| Crystal | Symmetry | System | Theory | Remark | Isotropic ¹⁷O hyperfine coupling a [MHz] | Axial ¹⁷O hyperfine coupling b (A∥ = a + 2b) [MHz] | Quadrupole coupling eQVzz/h of ¹⁷O [MHz] | Net spin on the atom (in its Voronoi cell) [electrons] |
|---|---|---|---|---|---|---|---|---|
| monoclinic hafnium oxide | - | (F$_{O}$ + Ti$_{Hf}$) complex, charge 0, spin 1/2, on the O site with 3 Hf at a mean 2.08 Å, about C1 symmetry, nucleus: O with 1 Ti at 2.10 Å and 3 Hf at 2.13 to 2.23 Å, 2.1 Å from the atom with the most spin | DD-PBE0 on HSE06 geometries | - | 2.55 | -2.13 | -1.00 | 0.015 |
| monoclinic ZrO2 | P21/c | Cl on O's site next to Ge on Zr's site, charge 0, spin 1/2, on the O site with 3 Zr at a mean 2.09 Å, about C1 symmetry, nucleus: O with 3 Zr at 2.13 to 2.28 Å and 1 Ge at 2.16 Å, 2.16 Å from the atom with the most spin | PBEsol on HSE06 geometries | this charge is never the stable one | -88.3 | -14.0 | -2.23 | 0.104 |